First-principles data

[r2SCAN-L] Au₂CuIn [I4̄m2] (remark: doubtful: it includes the strain energy of another functional's geometry): energy relative to the Pmmn structure = 12.88 meV/atom
[HSE12s] Ag₃Sn [P6₃/mmc] (remark: doubtful: it includes the strain energy of another functional's geometry): energy relative to the Pmmn structure = 4.66 meV/atom